Simulation summary

Formula  Space group  System  Functional  Remark  Result
TlPt2Se3  P-3m1  Cl on Se's site, in the growth that favours it most  r2SCAN with HSE06 band edges  -  energy of formation for net charge +1 with the electron chemical potential at the VBM 0.84 eV; energy of formation for net charge 0 with the electron chemical potential at the VBM 1.35 eV; energy of formation for net charge -1 with the electron chemical potential at the VBM 2.21 eV
BN  F-43m  C on B's site next to C on B's site  PBE0  some electrons of C_B–C_B(-4) may be the host's own; C_B–C_B(-4) may not be converged  charge-state transition level (−4/0) referenced to the VBM 5.93 eV
Gd2Cu2Cd (201) surface  P4/mbm  top layer Cu, then Gd  r2SCAN  -  outward displacement of the outermost Cu atoms relative to the slab centre -0.22 Å
BeCdSi2As4 (101) surface  I-4  top layer Cd, then As, from the bulk band edges  r2SCAN  -  electron affinity 3.52 eV
Y6Ni20P13 (10-10) surface  P-6  top layer half a plane of Y, then Ni  r2SCAN  -  work function φ 3.55 eV
Zn2SnSiP4  I-4  zinc monovacancy, crystallographic site 2c, frac. coords. [0, 0.5, 0.25]  HSE06  further charges may be stable  charge-state transition level (−1/+2) referenced to the VBM 0.50 eV; charge-state transition level (−1/+2) under the CBM 1.45 eV; charge-state transition level (−2/−1) referenced to the VBM 0.66 eV; charge-state transition level (−2/−1) under the CBM 1.29 eV
anti-Ruddlesden-Popper Ca4Sb2O  -  carbon substituting for antimony  HSE06  -  charge-state transition level (0/+1) referenced to the VBM 0.12 eV; charge-state transition level (0/+1) under the CBM 1.42 eV; charge-state transition level (−1/0) referenced to the VBM 0.53 eV; charge-state transition level (−1/0) under the CBM 1.02 eV
RuAl0.233Ga0.767  Pm-3m  random solid solution  r2SCAN  -  mixing energy -4.3 meV per atom; regular-solution coefficient of the mixing energy -0.048 eV per shared site; ρ 9.95 g cm⁻³; deviation from Vegard's law, (V − V_Vegard)/V_Vegard 0.0 %
BaSr3Ti4O12 (100) surface  I4mm  top layer half a plane of Ti4O8, then BaSr3O4  r2SCAN  -  directionally averaged tensile surface stress 2.4 N/m
AgGaSeS  I212121  selenium monovacancy, in the growth regime where the defect forms most readily  r2SCAN with HSE06 band edges  -  defect formation energy E^f for a mid-gap Fermi level 1.69 eV
Ba2SiSe4  P21/m  phosphorus substituting for silicon  r2SCAN+rVV10 with HSE06 band edges  further charges may be stable  zero-phonon line for hole capture in charge state -1 1.74 eV; E_rel (h⁺ capture at q = -1) 0.72 eV; average phonon energy ⟨ħω⟩ for hole trapping at a defect of charge -1 20 meV; lower bound on the HR factor for hole capture at charge -1 36.3; classical barrier for nonradiative hole capture in charge state -1 0.36 eV; luminescence band maximum for radiative capture of a hole by the defect with charge -1 1.02 eV
zinc silicate phase II  -  lithium substituting for zinc, in the growth regime where the defect forms most readily  r2SCAN with HSE06 band edges  further charges may be stable  energy of formation for net charge 0 with the electron chemical potential at the VBM 1.89 eV; energy of formation for net charge -1 with the electron chemical potential at the VBM 3.29 eV
SrO2  C2/c  N on O's site  r2SCAN with HSE06 band edges  -  emission bandwidth at 300 K for hole capture by a center of charge -1 0.80 eV
LaPt2Cu3 (001) surface  Cmmm  top layer Pt2Cu, then LaCu2 and, on the other side, top layer LaCu2, then Pt2Cu  r2SCAN  -  average surface formation energy 1.63 J/m2; average tensile surface stress (τ11 + τ22)/2 1.5 N/m
zinc-blende cadmium telluride  -  defect pair of chlorine substituting for tellurium and chlorine substituting for tellurium  r2SCAN  -  binding energy of the complex for Cl_Te^{+1} + Cl_Te^{+1} ⇌ (Cl_Te–Cl_Te)^{+2} (positive if bound) -0.24 eV
Hf0.633Ti0.367S3  P21/m  random solid solution  HSE06  -  calculated band gap with SOC 1.59 eV; calculated smallest direct band-gap energy Eg,dir 1.62 eV; calculated bowing parameter b of the energy gap 0.29 eV
C14 ReBe2 (10-10) surface  -  top layer 2 Be, then 2 Be and Re2Be  r2SCAN  -  work function φ 4.85 eV
Ag3NbS4  P-43m  chlorine substituting for sulfur, in the growth regime where the defect forms most readily  r2SCAN+rVV10 with HSE06 band edges  -  energy of formation for net charge +1 with the electron chemical potential at the VBM 0.42 eV; energy of formation for net charge 0 with the electron chemical potential at the VBM 1.80 eV; energy of formation for net charge -1 with the electron chemical potential at the VBM 3.41 eV
In3BiTe (100) surface  P21/m  top layer In, then Bi  r2SCAN+rVV10  -  work function φ 4.12 eV
SnO(SO4)  C2/c  (010) surface plane, top layer 2 O, then S, 2 O, O and 2 Sn, from the bulk band edges  HSE06  -  electron affinity 7.21 eV
Zn5TeSe4 (100) surface  I-4m2  top layer Zn5TeSe4, then Zn5TeSe4, from the bulk band edges  r2SCAN  -  electron affinity 4.01 eV
Sr6PN  C2/m  -  r2SCAN+rVV10  -  interlayer distance in the bulk crystal 6.48 Å; nearest atom-pair distance across the interlayer gap 4.46 Å
Sr3Cu2O5 (110) surface  Immm  top layer 2 O, then Sr3Cu2O3, from the bulk band edges  r2SCAN  -  electron affinity 4.36 eV
Y5Pd2In4 (110) surface  Pbam  top layer half a plane of In, then Pd, Y, Pd, In, 2 Y, 2 Y, In, Pd, Y, Pd, 2 In and In  r2SCAN  -  work function φ 3.94 eV
ThCr2Si2-type BaRu2As2  I4/mmm  (101) surface, ending in half a plane of Ba over Ru  r2SCAN  -  γ_surf 1.39 J/m2
hafnium trisulfide  P21/m  phosphorus substituting for sulfur, 2e site, x = 0.03, y = 0.25, z = 0.83, in the growth limit that most favours the defect  r2SCAN+rVV10 with HSE06 band edges  -  defect formation energy E^f for a mid-gap Fermi level 2.10 eV
AgAlSeS (010) surface  Cc  top layer S, then Al  r2SCAN  -  directionally averaged tensile surface stress 0.6 N/m
Ag2ScInO4  P-3m1  strontium substituting for silver, assuming phase equilibrium with the bulk decomposition products  r2SCAN with HSE06 band edges  -  energy of formation for net charge +1 with the electron chemical potential at the VBM 0.75 eV; energy of formation for net charge 0 with the electron chemical potential at the VBM 2.88 eV
Fe5SiB2 (110) surface  I4/mcm  top layer 2 Fe, then Fe2Si2  r2SCAN  -  work function φ 4.63 eV
yttrium pentaphosphate  C2/c  yttrium monovacancy, 4e site, x = 0, y = 0.47, z = 0.25, in the growth limit that most favours the defect  r2SCAN with HSE06 band edges  -  energy of formation for net charge +2 with the electron chemical potential at the VBM 4.29 eV; energy of formation for net charge +1 with the electron chemical potential at the VBM 5.23 eV; energy of formation for net charge 0 with the electron chemical potential at the VBM 6.57 eV; energy of formation for net charge -1 with the electron chemical potential at the VBM 8.71 eV; energy of formation for net charge -2 with the electron chemical potential at the VBM 10.05 eV; energy of formation for net charge -3 with the electron chemical potential at the VBM 14.30 eV
Ba(NO3)Cl  Pnma  sulfur substituting for chlorine  DD-RSH-CAM  further charges may be stable  charge-state transition level (−1/0) referenced to the VBM 4.00 eV; charge-state transition level (−1/0) under the CBM 3.08 eV
Y5Hf3N8 (01-12) surface  R-3m  top layer 2 N, then Y3Hf and, on the other side, top layer Y2Hf2N4, then 2 N  r2SCAN  -  average surface formation energy 1.35 J/m2; average tensile surface stress (τ11 + τ22)/2 2.9 N/m